Simulation summary

orthorhombic Mo$_{2}$RhCo in Pmmm by r²SCAN => mean density of states in a window of roughly ±0.2 eV centred on E$_{F}$ 0.571 states/eV per atom, ⟨v$_{F}$⟩ 5.225 10⁵ m/s
trigonal GaBNSb in P3m1, under biaxial strain of +3.6% in the (0001) plane by HSE => mean density of states in a window of roughly ±0.2 eV centred on E$_{F}$ 0.096 states/eV per atom